First-principles data

formula, space group, system, theory, remark, result
NbTa, "P4/nmm, No. 129", "P4/nmm ordered phase, 50% dissimilar pairs", revPBE, -, D(E) averaged from about 0.4 eV below to about 0.4 eV above E_F 1.348 states/eV per atom
N3NbTi2, "C2/m, No. 12", -, GGA-PBEsol, -, D(E) averaged from about 0.4 eV below to about 0.4 eV above E_F 0.437 states/eV per atom
AlB2Sb3, "P-6m2, No. 187", -, PBE+D3(BJ), -, D(E) averaged from about 0.4 eV below to about 0.4 eV above E_F 0.333 states/eV per atom
Mn3SiW2, "P63/mmc, No. 194", (0001)-layered antiferromagnetic order, AM05, -, D(E) averaged from about 0.4 eV below to about 0.4 eV above E_F 1.143 states/eV per atom; largest local magnetic moment (spin contribution) 1.241 μB; E − E_FM (FM-initialized reference) 8.26 meV per Mn atom
CrO2Pd, "C2/m, No. 12", "+3% strain along the [010] axis, no transverse cell relaxation", GGA-PBE, "doubtful: the average over energy may be far from the value at the Fermi level itself, and can even change the other way", D(E) averaged from about 0.4 eV below to about 0.4 eV above E_F 0.323 states/eV per atom
C5GeSi5Sn, "P3m1, No. 156", -, PW91, -, D(E) averaged from about 0.4 eV below to about 0.4 eV above E_F 0.121 states/eV per atom
In3Na5O4, P2, -, GGA-PBE, -, D(E) averaged from about 0.4 eV below to about 0.4 eV above E_F 0.137 states/eV per atom
Al6Ni2PtRh3, "P4mm, No. 99", -, AM05, -, D(E) averaged from about 0.4 eV below to about 0.4 eV above E_F 0.389 states/eV per atom